DFT results

When La3Fe2B2N3 (space group I4/mmm) is calculated with r2SCAN+rVV10, the average DOS within approximately ±0.2 eV of the Fermi level is 0.288 states/eV per atom, the spin polarization near the Fermi level is -5.67 % and the maximum local spin moment is 2.117 μ_B.

We ran HSEsol on a (101)-oriented tetragonal HfV2Ga4 surface (space group I4/mmm) (thickness t = 8.0 Å) and found that its average DOS within approximately ±0.2 eV of the Fermi level is 0.494 states/eV per atom.

When a (110)-oriented film of GaSnBi (thickness ≈ 12 Å) is calculated with optPBE-vdW (remark: doubtful), the average DOS within approximately ±0.2 eV of the Fermi level is 0.442 states/eV per atom.

When the (110) surface of RuNiCuAl2 (space group I4mm) (8.4 Å film) is calculated with HSE06 hybrid DFT, the average DOS within approximately ±0.2 eV of the Fermi level is 0.315 states/eV per atom.

When a (100)-oriented orthorhombic AuAg4In surface (space group Cmmm) (thickness t = 6.1 Å) is calculated with GGA-PBEsol (remark: doubtful), the average DOS within approximately ±0.2 eV of the Fermi level is 0.289 states/eV per atom.

We ran vdW-DF3-opt2 on a (100)-oriented tetragonal BaPt2As2 surface (space group I4/mmm) (thickness t = 4.5 Å) and found that its average DOS within approximately ±0.2 eV of the Fermi level is 0.911 states/eV per atom.

We ran GGA-PBEsol on a (001)-oriented orthorhombic Rh2B surface (space group Pnnm) (thickness t = 6.3 Å) and found that its average DOS within approximately ±0.2 eV of the Fermi level is 1.014 states/eV per atom.

When a (100)-oriented film of CaPd4In2 (thickness ≈ 8 Å, indices referred to the ordered cell, Pb substituted for the outermost In) is calculated with HSE06 hybrid DFT (remark: doubtful), the average DOS within approximately ±0.2 eV of the Fermi level is 0.426 states/eV per atom.

When tetragonal MgPt5Ag2 (space group I4/mmm) is calculated with GGA-PBEsol, the average DOS within approximately ±0.2 eV of the Fermi level is 0.774 states/eV per atom, the isotropic shear modulus μ (Hill approximation) is 66.79 GPa, the Hill-averaged Young's modulus is 180.3 GPa, the elastic constant C11 is 261.2 GPa, the elastic constant C12 is 181.7 GPa and the elastic constant C13 is 165.5 GPa.

We ran r2SCAN+SOC on the (11-20) surface of BaSrZn2SiSn (space group P3m1) (6.7 Å film) and found that its average DOS within approximately ±0.2 eV of the Fermi level is 0.416 states/eV per atom.

When the (10-10) surface of SrIn5 (space group P6/mmm) (17.9 Å film) is calculated with HSEsol, the average DOS within approximately ±0.2 eV of the Fermi level is 0.505 states/eV per atom.

When tetragonal AuSn5Sb4 (space group I4/mmm) is calculated with r2SCAN+SOC, the average DOS within approximately ±0.2 eV of the Fermi level is 0.505 states/eV per atom.

When a (010)-oriented orthorhombic TiTaW2 surface (space group Imm2) (thickness t = 9.0 Å) is calculated with GGA-PBEsol, the average DOS within approximately ±0.2 eV of the Fermi level is 1.029 states/eV per atom.

When a (100)-oriented tetragonal SrCuPtGe2 surface (space group I-4m2) (thickness t = 12.9 Å) is calculated with HISS, the average DOS within approximately ±0.2 eV of the Fermi level is 0.322 states/eV per atom.

When a (110)-oriented tetragonal Mg4ZnGa surface (space group P4/mmm) (thickness t = 6.9 Å) is calculated with r2SCAN+rVV10 (remark: doubtful), the average DOS within approximately ±0.2 eV of the Fermi level is 0.450 states/eV per atom.

We ran GGA-PBEsol on the (100) surface of Co3B (space group Pnma) (7.6 Å film) and found that its average DOS within approximately ±0.2 eV of the Fermi level is 0.978 states/eV per atom, its spin polarization near the Fermi level is -63.79 % and its maximum local spin moment is 1.604 μ_B.

We ran r2SCAN meta-GGA on a (100)-oriented monoclinic La4GeSb surface (space group P2_1/m) (thickness t = 12.2 Å) and found that its average DOS within approximately ±0.2 eV of the Fermi level is 0.823 states/eV per atom.

We ran DFT-LDA on a (001)-oriented film of MgZr (slab thickness ca. 10 Å, Miller indices {100} referred to the underlying cubic lattice) and found that its average DOS within approximately ±0.2 eV of the Fermi level is 1.424 states/eV per atom.

We ran r2SCAN meta-GGA on orthorhombic TiSe (space group Pnma) and found that its average DOS within approximately ±0.2 eV of the Fermi level is 0.526 states/eV per atom.

When a (110)-oriented monoclinic Pt2NiCu3 surface (space group C2/m) (thickness t = 10.1 Å) is calculated with GAM, the average DOS within approximately ±0.2 eV of the Fermi level is 0.766 states/eV per atom.

When a (11-20)-oriented trigonal CoPt2Ni2Si4 surface (space group P3m1) (thickness t = 3.9 Å) is calculated with GGA-PBEsol, the average DOS within approximately ±0.2 eV of the Fermi level is 0.738 states/eV per atom.

We ran GGA-PBEsol on a (11-20)-oriented rhombohedral CaSn2 surface (space group R-3m) (thickness t = 6.6 Å) and found that its average DOS within approximately ±0.2 eV of the Fermi level is 0.853 states/eV per atom.

When hexagonal Pd2AuZn6 (space group P-62m) is calculated with TM, the average DOS within approximately ±0.2 eV of the Fermi level is 0.306 states/eV per atom.

We ran HSE03 on the (110) surface of alpha-ZrSi (space group Pnma) (5.0 Å film) and found that its average DOS within approximately ±0.2 eV of the Fermi level is 0.355 states/eV per atom.

When tetragonal ZrPdAg (space group I4mm) is calculated with rev-vdW-DF2, the average DOS within approximately ±0.2 eV of the Fermi level is 0.493 states/eV per atom and the Fermi-surface average of vF is 4.412 10⁵ m/s.

We ran r2SCAN meta-GGA on a (11-20)-oriented rhombohedral Ta3C2 surface (space group R-3m) (thickness t = 6.2 Å) and found that its average DOS within approximately ±0.2 eV of the Fermi level is 0.668 states/eV per atom.

We ran r2SCAN meta-GGA on a (110)-oriented tetragonal Ni4AgAl5 surface (space group P4/mmm) (thickness t = 6.1 Å) and found that its average DOS within approximately ±0.2 eV of the Fermi level is 0.439 states/eV per atom.

We ran r2SCAN meta-GGA on a (110)-oriented film of BaVS3 (thickness ~11 Å, Se replacing the outermost S atoms) and found that its average DOS within approximately ±0.2 eV of the Fermi level is 0.295 states/eV per atom, its spin polarization near the Fermi level is 3.69 % and its maximum local spin moment is 1.088 μ_B.

When a (101)-oriented tetragonal La3Ta2N6 surface (space group I4/mmm) (thickness t = 4.0 Å) is calculated with HISS, the average DOS within approximately ±0.2 eV of the Fermi level is 0.469 states/eV per atom.

We ran rVV10 on monoclinic ZrSnS3Se (space group Cm) and found that its average DOS within approximately ±0.2 eV of the Fermi level is 0.163 states/eV per atom, its isotropic shear modulus μ (Hill approximation) is 17.29 GPa, its Hill-averaged Young's modulus is 44.36 GPa and its polycrystalline Poisson's ratio ν (Hill average) is 0.283.

We ran HSE06 hybrid DFT on a (10-10) film of Y6GaAs2 (about 14 Å thick (on the ordered crystal's own axes), with Lu for the outermost Y) and found that its average DOS within approximately ±0.2 eV of the Fermi level is 0.674 states/eV per atom.

When tetragonal ZrPt7Si2 (space group I4/mmm) is calculated with HSE06 hybrid DFT, the average DOS within approximately ±0.2 eV of the Fermi level is 0.172 states/eV per atom.